Within rev-vdW-DF2, SiH3SiHSiH3 adsorbed on Si-terminated tetragonal MoSi2(112) precovered with 5.6 I per nm² (1.24 nm² cell) (remark: the surface itself rearranges; the layer rearranges into a higher form than its reference, and a lower one may exist; the search may have missed a lower arrangement of the layer) is found to have a net Bader charge on the adsorbate of 0.05 e, a work function change on adsorption of -0.09 eV and a highest harmonic wavenumber of the adsorbate of 2170 cm-1.
O$_2$ adsorbed on the β-Si$_3$N$_4$(0001) surface bearing 6.0 Cl and 6.0 NH groups per nm² (coverage 0.67 per nm², intact) was studied in r2SCAN+rVV10, where its net Bader charge on the adsorbate equals -0.01 e, its vacuum level shift on adsorption equals -0.01 eV and its magnitude of the adsorbate's Hirshfeld spin moment equals 1.99 μB.
PtF$_4$ on the Si-terminated PtSi(011) surface (axes b < a < c) with a precoverage of 12.7 Pt per nm² (1.58 nm² cell) was studied in rev-vdW-DF2 (remark: the surface itself rearranges; the layer rearranges into a lower form than its reference; an adsorbed state may be short-lived; the layer is metastable), where its net Bader charge on the adsorbate equals -1.08 e, its work function change on adsorption equals 0.55 eV and its highest harmonic wavenumber of the adsorbate equals 516 cm-1.
Within rev-vdW-DF2, Ni(tmeda)(CH3)Cl adsorbed on Al-terminated NiAl(100) (tmeda: tetramethylethylenediamine) (remark: a bond is so stretched that an adsorbate may be little more than its pieces) is found to have a net Bader charge on the adsorbate of -2.18 e, a work function change on adsorption (one adsorbate per 1.49 nm²) of -0.77 eV and a highest harmonic wavenumber of the adsorbate of 3069 cm-1.
Within r2SCAN+rVV10, Ta(NMe2)5 adsorbed on bare Cu(100) (coverage 0.99 per nm², intact) is found to have a net Bader charge on the adsorbate of -0.03 e and a work function change on adsorption of -1.24 eV.
Within rev-vdW-DF2, atomic I adsorbed on Ni/Si-terminated NiSi(111) precovered with 5.2 I per nm² (1.16 nm² cell) (remark: the layer rearranges into a higher form than its reference, and a lower one may exist) is found to have a net Bader charge on the adsorbate of -0.43 e, a work function change on adsorption of -0.09 eV and a highest harmonic wavenumber of the adsorbate of 127 cm-1.
Within rev-vdW-DF2, Si$_2$Cl$_6$ adsorbate on delta-Ni$_2$Si(100) indexed with b < a < c, Ni termination, precovered with Cl at 3.8 nm⁻² (1.05 nm² cell) (remark: the layer rearranges into a higher form than its reference, and a lower one may exist) is found to have a net Bader charge on the adsorbate of 0.04 e, a work function change on adsorption of -1.02 eV and a highest harmonic wavenumber of the adsorbate of 596 cm-1.
dicobalt hexacarbonyl tert-butylacetylene adsorbed on Ge(100)-(2×1), with one OH and one H on each dimer, and every OH on the same side of the row (coverage 0.78 per nm², intact) was studied in r2SCAN+rVV10, where its net Bader charge on the adsorbate equals -0.03 e and its vacuum level shift on adsorption equals 0.12 eV.
Ru(acac)3 adsorbed on Al-terminated RuAl(100) precovered with 4.3 C2H5 per nm² (1.61 nm² cell, acac: acetylacetonate) was studied in rev-vdW-DF2, where its net Bader charge on the adsorbate equals -2.48 e, its work function change on adsorption equals -0.50 eV and its highest harmonic wavenumber of the adsorbate equals 3127 cm-1.
CH$_3$CHOH on CO/Mo(110) at a precoverage of 10.7 CO/nm² (1.12 nm² cell) was studied in rev-vdW-DF2 (remark: includes a transfer of charge that depends on the cell, and is probably overstated), where its net Bader charge on the adsorbate equals 0.84 e, its work function change on adsorption equals -1.69 eV and its highest harmonic wavenumber of the adsorbate equals 3080 cm-1.
Within rev-vdW-DF2, H2 adsorbed on Ir(111) precovered with 1.2 (Cp) per nm² (1.61 nm² cell) is found to have a net Bader charge on the adsorbate of -0.01 e, a work function change on adsorption of 0.00 eV and a highest harmonic wavenumber of the adsorbate of 4226 cm-1.
Within r2SCAN+rVV10, acetic acid adsorbed on zinc-blende ZnS(110), with one H2S for each top Zn, a third of them split into SH and H (coverage 0.82 per nm², intact) is found to have a net Bader charge on the adsorbate of -0.02 e and a vacuum level shift on adsorption of -0.44 eV.
Within r2SCAN+rVV10, WF6 adsorbed on 4H-SiC(000-1), with one H on each top C atom (coverage 1.02 per nm², intact) (remark: the gap nearly closes, so it's sensitive to the cell and method) is found to have a net Bader charge on the adsorbate of -0.27 e, a vacuum level shift on adsorption of 1.15 eV and a magnitude of the adsorbate's Hirshfeld spin moment of 0.26 μB.
Ru(PhEt)(chd) adsorbed on Ru(10-15) precovered with 5.9 CO per nm² (1.69 nm² cell, PhEt: ethylbenzene, chd: 1,3-cyclohexadiene) was studied in rev-vdW-DF2 (remark: a bond is so stretched that an adsorbate may be little more than its pieces; an adsorbate's ring lies on the surface, and has nearly left its metal), where its net Bader charge on the adsorbate equals -0.16 e, its work function change on adsorption equals -1.59 eV and its highest harmonic wavenumber of the adsorbate equals 3100 cm-1.
Within rev-vdW-DF2, AlCl3 adsorbed on (110)-oriented RhAl with Al/Rh termination after predeposition of 15.8 Rh atoms/nm² (1.01 nm² cell) (remark: an adsorbed state may be short-lived) is found to have a net Bader charge on the adsorbate of 0.22 e, a work function change on adsorption of 0.07 eV and a highest harmonic wavenumber of the adsorbate of 451 cm-1.
Within rev-vdW-DF2, Nb(CH$_3$)$_3$Cl$_2$/Si-terminated NbSi$_2$(10$\bar{1}$2) with an I precoverage of 5.2 nm⁻² (1.53 nm² cell) is found to have a net Bader charge on the adsorbate of -0.02 e, a work function change on adsorption of -0.19 eV and a highest harmonic wavenumber of the adsorbate of 3038 cm-1.
C$_2$H$_5$ on Si-terminated NiSi$_2$(111) with 15.6 preadsorbed Si atoms per nm² (1.15 nm² cell) was studied in rev-vdW-DF2 (remark: the surface itself rearranges; the layer rearranges into a lower form than its reference), where its net Bader charge on the adsorbate equals -0.61 e, its work function change on adsorption equals -0.52 eV and its highest harmonic wavenumber of the adsorbate equals 2999 cm-1.
Within rev-vdW-DF2, Zr(CH3O)(CH3) adsorbed on Al-terminated D023-ZrAl3(110) is found to have a net Bader charge on the adsorbate of 0.17 e, a work function change on adsorption (one adsorbate per 1.47 nm²) of -0.37 eV and a highest harmonic wavenumber of the adsorbate of 2975 cm-1.
Within rev-vdW-DF2, IrF$_6$ on the Si-terminated IrSi(011) surface (axes b < a < c) with a precoverage of 7.6 Cl per nm² (1.57 nm² cell) is found to have a net Bader charge on the adsorbate of -1.76 e, a work function change on adsorption of 0.73 eV and a highest harmonic wavenumber of the adsorbate of 635 cm-1.
Within rev-vdW-DF2, atomic I adsorbed on Si-terminated CoSi2(111) precovered with 4.0 (Cp) per nm² (1.49 nm² cell) (remark: the layer rearranges into a higher form than its reference, and a lower one may exist; the layer has a lower arrangement that the search missed) is found to have a net Bader charge on the adsorbate of -0.30 e, a work function change on adsorption of 0.17 eV and a highest harmonic wavenumber of the adsorbate of 106 cm-1.
Within rev-vdW-DF2, Rh(EtCp)(cod) adsorbed on Rh(211) precovered with 1.1 (EtCp) per nm² (1.78 nm² cell, cod: 1,5-cyclooctadiene) (remark: an adsorbate's ring lies on the surface, and has nearly left its metal) is found to have a net Bader charge on the adsorbate of 0.01 e, a work function change on adsorption of -0.57 eV and a highest harmonic wavenumber of the adsorbate of 3118 cm-1.
CoCp(CO)2 adsorbed on Co/Si-terminated CoSi(100) precovered with 14.1 Si per nm² (1.56 nm² cell) was studied in rev-vdW-DF2 (remark: the surface itself rearranges), where its net Bader charge on the adsorbate equals -2.10 e, its work function change on adsorption equals -0.40 eV and its highest harmonic wavenumber of the adsorbate equals 3158 cm-1.
Within rev-vdW-DF2, TaBr$_5$ on Si-terminated TaSi$_2$(10$\bar{1}$2) with 11.8 preadsorbed Si atoms per nm² (1.53 nm² cell) is found to have a net Bader charge on the adsorbate of -0.66 e, a work function change on adsorption of 0.40 eV and a highest harmonic wavenumber of the adsorbate of 228 cm-1.
Within r2SCAN+rVV10, NH2 adsorbed on GaAs(110), with one OH on each top Ga and one H on each top As (coverage 0.74 per nm², intact) (remark: the surface is metastable, as it has a lower form; at best metastable, as a reacted form is lower in r2SCAN+rVV10; a bond of the surface opens) is found to have a net Bader charge on the adsorbate of -0.36 e, a vacuum level shift on adsorption of -0.19 eV and a magnitude of the adsorbate's Hirshfeld spin moment of 0.26 μB.